Computed values

WS₂O [P4/mmm, #123] was studied in r2SCAN meta-GGA, where its volume equals 20.8 Å³ per atom.